DFT results

HSE06 (relaxed in HSE06) predicts that nitrogen incorporated in place of oxygen in an amorphous oxide of In, Ga and Zn in the atomic ratio 1:1:4 (O site originally coordinated by Ga (1.84 Å), two Zn (1.99 and 2.25 Å) and In (2.18 Å)) (remark: a learned potential made the glass; not checked against measurements, and a related check on crystals missed; one site in one model) has an effective electron–electron correlation energy U of 0.26 eV.
ωB97M-V//ωB97X-D3(BJ) predicts that gaseous Os(OH)2⁺ (doublet, cation of: dihydroxoosmium) (remark: a ground state's spin is unsure) has a ΔE_el(doublet → quartet) of 0.17 eV.
r2SCAN ΔSCF gives Hf on Si's site next to interstitial O in alpha-quartz SiO2 in P3221 (charge 0, atom: O with 1 O at 1.54 Å, 1 Hf at 2.05 Å and 1 Si at 2.08 Å, part of the defect) (remark: such values missed their lab check; less sure, as charge may have moved towards the hole) an O 1s BE shift vs. pristine crystal of 0.53 eV and a final-state term of the O 1s CLS (referenced to the defect-free bulk) of -1.08 eV.
HSE06 on r2SCAN geometries gives K on an interstitial site at the Frank sessile partial dislocation of interstitial type in cubic Si in Fd-3m (Burgers vector 1/3⟨111⟩, line along ⟨110⟩, fault plane (111), core structure: 5/7 ring, with every atom fourfold, one defect per 15.4 Å of line) (remark: the same calculation in r2SCAN missed its lab check) a dislocation binding energy for a Fermi level 0.19 eV above the valence band maximum, positive if attractive of 2.61 eV and a dislocation binding energy for a Fermi level 0.8 eV above the valence band maximum, positive if attractive of 2.99 eV.
vdW-DF2 predicts that BuPO3H2 adsorbed on bare W(110) (coverage 0.67 per nm², intact) (remark: the same calculation in r2SCAN+rVV10 missed its lab check; at best metastable, as a reacted form is lower in r2SCAN+rVV10) has an adsorption energy, negative when adsorption is favourable of -1.16 eV.
RPBE on rescaled r2SCAN geometries gives a freestanding 0.67-nm-thick (110)-oriented thin film of cubic Rh in Fm-3m (5-atomic-layer slab, ordered N adsorption on the top side at a coverage of 9.8 × 10¹⁴ atoms/cm²) (remark: functionals differ widely on its moments) a max. site magnetic moment of 0.00 Bohr magnetons.
RPBE gives the Al_Co defect in FeSi-type CoSi (remark: not checked against measurements) a lowest principal elastic dipole moment (positive sign: defect expands the lattice) of 8.2 eV, a second-largest principal component of the elastic dipole tensor (positive if the defect expands the lattice) of 8.2 eV and an elastic dipole tensor, max. principal value (> 0 for expansion) of 11.5 eV.
LAK on r2SCAN geometries predicts that an O atom (bonded to 1 In and 2 Ga at 1.90 to 2.17 Å) in amorphous InGaZnO4 (cooled at 270 K/ps) (defect-free, quenched sample 5) (remark: such values missed their lab check; a learned potential made the glass) has a ¹⁷O quadrupole coupling constant (C_Q) of 3.35 MHz.